Formula, Symmetry, Case, Method, Remark, Change in formation energy per unit tensile biaxial strain in the (001) plane for charge state +1 with the Fermi level at the valence band maximum [meV/%], "dE_f/dε (uniaxial stress ∥ [100], tensile ε > 0, q = +1, EF = E_VBM) [meV/%]"
monoclinic hafnium dioxide, P2_1/c, "complex of lithium in an interstitial position and substitutional aluminum on the hafnium site, energetically preferred configuration in each charge state", DD-r2SCAN, the supercell may bias an open shell's anisotropy; not checked against measurements, 132, 59